The (11-1) surface of LuAgI4 in P2/c was studied in r2SCAN (remark: perhaps lowered by a distortion), where its surface energy per unit area equals 0.10 J m⁻².